With r2SCAN+rVV10, we obtain for Th diffusion in bulk Ir (remark: the same calculation in r2SCAN missed its lab check) an activation energy for diffusion (including any defect formation energy) of 3.25 eV.
With PBEsol, we obtain for N diffusion along the Σ7 (21-30)[0001] symmetric tilt grain boundary in hcp Ru (remark: the same calculation in r2SCAN missed its lab check) an Arrhenius activation energy for diffusion along [0001], including any point-defect formation term of 0.63 eV, an Arrhenius activation energy for diffusion along [4-510], including any point-defect formation term of 1.94 eV, an activation energy in the easiest direction minus the bulk value of -0.44 eV and a Qgb,min − Q_bulk + E_seg of -2.18 eV.
With RPBE, we obtain for O diffusion along the Σ13 (320)[001] symmetric tilt grain boundary in fcc Cu (remark: the same calculation in r2SCAN missed its lab check) an Arrhenius activation energy for diffusion along [001], including any point-defect formation term of 0.41 eV, an Arrhenius activation energy for diffusion along [2-30], including any point-defect formation term of 1.21 eV, an activation energy in the easiest direction minus the bulk value of -0.06 eV and a Qgb,min − Q_bulk + E_seg of -1.01 eV.
Calculations on W diffusion along the coincidence interface of Ru(0001) with Ti-terminated TiN(111) (matched at 16:13 surface cells, rotated by 13.9°, TiN strained by 0.3% and 0.3%) with PBEsol (remark: the same calculation in r2SCAN missed its lab check; an idealized interface) yield an Arrhenius activation energy for diffusion along [2-1-10], including any point-defect formation term of 4.61 eV, an Arrhenius activation energy for diffusion along [01-10], including any point-defect formation term of 4.61 eV, an activation energy in the easiest direction minus the bulk value of -0.95 eV and a Qgb,min − Q_bulk + E_seg of -1.06 eV.
Calculations on Th diffusion along the coincidence interface of Ir(111) with N-terminated WC-type TaN(0001) (matched at 16:13 surface cells, rotated by 13.9°, TaN strained by 2.7% and 2.7%) with PBEsol (remark: the same calculation in r2SCAN missed its lab check; an idealized interface; may depend on the cell's width) yield an Arrhenius activation energy for diffusion along [-101], including any point-defect formation term of 3.86 eV, an activation energy in the easiest direction minus the bulk value of 0.47 eV and a Qgb,min − Q_bulk + E_seg of -4.99 eV.
Calculations on Cu migration along the Ti-terminated Al(111)/TiN(111) coincidence interface (matched at 13:12 surface cells, rotated by 16.1°, TiN strained by -1.7% and -1.7%) with r2SCAN (remark: this method missed its lab check; an idealized interface) yield an Arrhenius activation energy for diffusion along [-101], including any point-defect formation term of 1.10 eV, an Arrhenius activation energy for diffusion along [1-21], including any point-defect formation term of 1.10 eV, an activation energy in the easiest direction minus the bulk value of -0.29 eV and a Qgb,min − Q_bulk + E_seg of -0.46 eV.
Calculations on Zn diffusion along the coincidence interface of Cu(111) with N-terminated WC-type TaN(0001) (matched at 4:3 surface cells, rotated by 30°, TaN strained by -0.6% and -0.6%) with PBEsol (remark: the same calculation in r2SCAN missed its lab check; an idealized interface) yield an Arrhenius activation energy for diffusion along [-101], including any point-defect formation term of 0.97 eV, an Arrhenius activation energy for diffusion along [1-21], including any point-defect formation term of 0.97 eV, an activation energy in the easiest direction minus the bulk value of -1.04 eV and a Qgb,min − Q_bulk + E_seg of -1.08 eV.
Calculations on boron diffusing through bulk molybdenum with RPBE (remark: the same calculation in r2SCAN missed its lab check) yield an activation energy for diffusion (including any defect formation energy) of 1.20 eV.
With RPBE, we obtain for Ag diffusion in bulk fcc Rh (remark: the same calculation in r2SCAN missed its lab check) an activation energy for diffusion (including any defect formation energy) of 3.20 eV.
With r2SCAN, we obtain for interphase-boundary diffusion of Pd along the coincidence-matched Cu(111)/Ru(0001) interface (matched at 13:12 surface cells, rotated by 16.1°, Ru strained by -2.7% and -2.7%) (remark: this method missed its lab check; an idealized interface) an Arrhenius activation energy for diffusion along [-101], including any point-defect formation term of 1.66 eV, an Arrhenius activation energy for diffusion along [1-21], including any point-defect formation term of 1.66 eV, an activation energy in the easiest direction minus the bulk value of -0.41 eV and a Qgb,min − Q_bulk + E_seg of -0.39 eV.
With PBEsol, we obtain for Si diffusion along the Σ19 (331)[1-10] symmetric tilt grain boundary in fcc Al (remark: the same calculation in r2SCAN missed its lab check) an Arrhenius activation energy for diffusion along [1-10], including any point-defect formation term of 0.34 eV, an Arrhenius activation energy for diffusion along [11-6], including any point-defect formation term of 1.02 eV, an activation energy in the easiest direction minus the bulk value of -0.94 eV and a Qgb,min − Q_bulk + E_seg of -1.18 eV.
Calculations on Ge migration along the Ti-terminated Ir(111)/TiN(111) coincidence interface (matched at 16:13 surface cells, rotated by 13.9°, TiN strained by 0.8% and 0.8%) with RPBE (remark: the same calculation in r2SCAN missed its lab check; an idealized interface; metastable, as the host can rebuild around the defect) yield an Arrhenius activation energy for diffusion along [-101], including any point-defect formation term of 3.17 eV, an Arrhenius activation energy for diffusion along [1-21], including any point-defect formation term of 3.17 eV, an activation energy in the easiest direction minus the bulk value of -0.14 eV and a Qgb,min − Q_bulk + E_seg of -0.38 eV.
Calculations on H diffusion along the coincidence interface of Ir(111) with two sheets of graphene (matched at 13:16 surface cells, rotated by 13.9°, graphene strained by -0.5% and -0.5%) with rev-vdW-DF2 (remark: the same calculation in r2SCAN missed its lab check; an idealized interface) yield an Arrhenius activation energy for diffusion along [-101], including any point-defect formation term of 0.06 eV, an Arrhenius activation energy for diffusion along [1-21], including any point-defect formation term of 0.06 eV, an activation energy in the easiest direction minus the bulk value of -0.25 eV and a Qgb,min − Q_bulk + E_seg of -1.63 eV.
With PBEsol, we obtain for Ca diffusion along the coincidence interface of Rh(111) with Al-terminated α-Al2O3(0001) (matched at 3:1 surface cells, rotated by 30°, Al2O3 strained by -2.2% and -2.2%) (remark: the same calculation in r2SCAN missed its lab check; an idealized interface; the cell's two interfaces act on each other across the thin layer) an Arrhenius activation energy for diffusion along [-101], including any point-defect formation term of 2.53 eV, an Arrhenius activation energy for diffusion along [1-21], including any point-defect formation term of 2.53 eV, an activation energy in the easiest direction minus the bulk value of -0.98 eV and a Qgb,min − Q_bulk + E_seg of -3.01 eV.
Calculations on F diffusion along the coincidence interface of Rh(111) with TiN(001) (matched at 16:11 surface cells, rotated by 4.3°, TiN strained by 2.4% and -0.8%) with r2SCAN (remark: this method missed its lab check; an idealized interface) yield an Arrhenius activation energy for diffusion along [-101], including any point-defect formation term of 2.26 eV, an Arrhenius activation energy for diffusion along [1-21], including any point-defect formation term of 2.26 eV, an activation energy in the easiest direction minus the bulk value of -0.20 eV and a Qgb,min − Q_bulk + E_seg of -2.72 eV.
Calculations on Co diffusion along the coincidence interface of Cu(111) with two sheets of 2H-MoS2 (matched at 19:12 surface cells, rotated by 6.6°, MoS2 strained by -0.2% and -0.2%) with rev-vdW-DF2 (remark: the same calculation in r2SCAN missed its lab check; an idealized interface) yield an Arrhenius activation energy for diffusion along [-101], including any point-defect formation term of 1.44 eV, an Arrhenius activation energy for diffusion along [1-21], including any point-defect formation term of 1.44 eV, an activation energy in the easiest direction minus the bulk value of -0.66 eV and a Qgb,min − Q_bulk + E_seg of -0.82 eV.
With r2SCAN, we obtain for Zn diffusion along the coincidence interface of Rh(111) with O-terminated α-quartz SiO2(0001) (matched at 13:4 surface cells, rotated by 13.9°, SiO2 strained by -1.5% and -1.5%) (remark: this method missed its lab check; an idealized interface) an Arrhenius activation energy for diffusion along [-101], including any point-defect formation term of 1.50 eV, an Arrhenius activation energy for diffusion along [1-21], including any point-defect formation term of 1.50 eV, an activation energy in the easiest direction minus the bulk value of -1.98 eV and a Qgb,min − Q_bulk + E_seg of -2.81 eV.